[HISS] Be2SnSiAs4 (I-4): bulk modulus = 81 GPa
[PET-OMat-S (machine-learned potential)] Ba1 Ge1 Sr1 (#216): bulk modulus = 23 GPa
[DFT-PBEsol] Pb2Ge3 (Imma): bulk modulus = 45 GPa
[HISS] Br3 P1 Sr3 (#221): bulk modulus = 34 GPa
[DFT-PBEsol] Pb2SeS (P4/mmm): bulk modulus = 56 GPa
[PET-MAD-S 1.6+D3(BJ) (machine-learned potential)] As1 Ca2 I2 Mg2 P1 (#10): bulk modulus = 37 GPa
[PET-OMAD-S (machine-learned potential)] ScInN2 (Amm2): bulk modulus = 180 GPa
[DFT-PBEsol] InGaScP3 (P63mc): bulk modulus = 70 GPa
[MACE-MPA-0 (machine-learned potential)] Ge2 La1 Pt1 Si1 (#107): bulk modulus = 103 GPa
[DFT (r2SCAN)] Ge2 S3 Se1 Sn2 (#160) (remark: doubtful: it relaxed to a cell whose proportions differ from the given one's by over 8%): bulk modulus = 27 GPa
[hybrid DFT (HSE06)] ScRhPd2 (P4/mmm): bulk modulus = 169 GPa
[DFT (r2SCAN)] Bi2 Ge1 K2 Sn1 (#156): bulk modulus = 23 GPa
[PET-OMAD-S (machine-learned potential)] Al4 Ir1 Si2 Y1 (#123): bulk modulus = 105 GPa
[PET-OMAD-S (machine-learned potential)] ordered Sc0.875Al0.125N (#123): bulk modulus = 194 GPa
[PET-OMat-S (machine-learned potential)] Cr1 F5 Li2 O1 (#8): bulk modulus = 41 GPa
[vdW-DF-C09] H1 K1 Sn1 (#11): bulk modulus = 18 GPa
[DFT-PBEsol] ordered Hf0.5Zr0.5Zn (#99): bulk modulus = 107 GPa
[PET-OMAD-S (machine-learned potential)] Be1 Cd1 P4 Si2 (#82): bulk modulus = 88 GPa
[rVV10] ordered MoSe0.5Te1.5 (#6): bulk modulus = 40 GPa
[DFT-PBEsol] MgHfIrGa (F-43m): bulk modulus = 158 GPa
[DFT-PBEsol] Ca2 Ge1 O6 Si1 (#225): bulk modulus = 211 GPa
[PET-OMat-S (machine-learned potential)] LuCoIrGe2 (I-4m2): bulk modulus = 143 GPa
[DFT-PBEsol] Mg1 Rh1 Zn1 (#6): bulk modulus = 114 GPa
[PET-OMAD-S (machine-learned potential)] Ga2 Rh1 (#140): bulk modulus = 100 GPa
[PET-OMat-S (machine-learned potential)] Al1 Mg2 Si1 (#38): bulk modulus = 54 GPa
[SevenNet-0 (machine-learned potential)] Al2 In1 Mg9 (#123): bulk modulus = 41 GPa
[hybrid DFT (HSE06)] Hf1 Si2 Ta2 Zr1 (#107): bulk modulus = 172 GPa
[PET-OMat-S (machine-learned potential)] Bi1 Co4 Ga2 Nb4 Sb1 (#82): bulk modulus = 147 GPa
[PET-OMAD-S (machine-learned potential)] CuCNSe (R3m): bulk modulus = 46 GPa
[DFT-PBEsol] Ac1 Ag2 B1 S2 Se2 (#5): bulk modulus = 70 GPa
[DFT-PBEsol] Ag1 Ga1 V1 (#129): bulk modulus = 137 GPa
[DFT-PBEsol] Mg4 S2 Se1 Te1 (#6): bulk modulus = 48 GPa